First-principles data

Task: estimate the HSE06 result for iridium on a lattice site in diamond (C) (charge state -1) (remark: from a small supercell, whose images affect the defect strongly; the force constants are rough).
Answer: on-site force constant of Ir along the softest direction 55.6 eV/Å², on-site IFC of Ir (intermediate axis) 55.6 eV/Å² and maximum principal value of the onsite force-constant tensor Φii of the iridium atom 67.5 eV/Å²